Calculated properties

Compound, Symmetry, Functional, Total magnetic moment per atom [μB/atom]
Cu(IO3)2, P21/m, r2SCAN+rVV10, 0.11
Ce₃VO₆, R3̄, r2SCAN+U, 0.50
Sr₂LaAl₂O₇, I4/mmm, r2SCAN meta-GGA, 0.08
ZrCu₃Al₂, P6/mmm, r2SCAN meta-GGA, 0.09
K₃Fe(CN)₆, P2₁/c, r2SCAN meta-GGA, 0.00
KSrFeCl₅, C2/c, r2SCAN+U+rVV10, 0.50
Sr₃CrV₂O₉, P3̄m1, r2SCAN+U, 0.13
Zr₆VRu₅, Immm, r2SCAN meta-GGA, 0.00
G-phase Hf₆Co₁₆Si₇, -, r2SCAN meta-GGA, 0.00
Mg₂CoCr₃S₈, R3̄m, r2SCAN meta-GGA, 0.00
RbTcF₅, C2/c, r2SCAN meta-GGA, 0.00
FePdAl₂, P4/mmm, r2SCAN meta-GGA, 0.00
NaCd₂PuO₆, R3, r2SCAN+U, 0.10
K₂SrNb₆F₁₈, R3̄, r2SCAN meta-GGA, 0.00
Na₃Mn(BO₃)(PO₄), P2₁/m, r2SCAN+U, 0.00
Ba₈GeN₂, C2/m, r2SCAN+rVV10, 0.03
Mn₂GeS₄, Fd3̄m, r2SCAN meta-GGA, 0.00
Ce₈CoGa₃, P6₃mc, r2SCAN meta-GGA, 0.62
RaAuF₆, P1̄, r2SCAN meta-GGA, 0.00
V12W3Mo, P4/mmm, r2SCAN meta-GGA, 0.26
LaNi₂Pt₃, P6/mmm, r2SCAN meta-GGA, 0.00
Rb3Ba2NpO6, C2/m, r2SCAN meta-GGA, 0.17
Rb₃V(PO₄)₂, P3̄m1, r2SCAN+U, 0.00
Zr₂Co₃Ge₄, Cmce, r2SCAN meta-GGA, 0.00